PBEsol run on Sc5Co2 [C2/c] finished: density of states within about 0.4 eV of the Fermi energy = 1.121 states/eV per atom
GLLB-SC run on Ca3Bi3As2PSe2S [P1] finished: directional harmonic mean hole mass ⟨1/m_h*⟩⁻¹ = 0.512 m_0
rVV10 run on CdSnZn₂O₄ [No. 6], In_Cd center, 1 out of 4 (remark: doubtful: the moment doesn't fit the electron count, so bands are partly filled on this k-mesh) finished: total spin moment per cell = 0.629 Bohr magnetons, maximum site-projected spin moment = 0.047 Bohr magnetons
HSE06 run on LaYRuCu, (110) slab, around 7 angstroms thick, outermost copper swapped out for gold finished: calculated band gap = 0.0 eV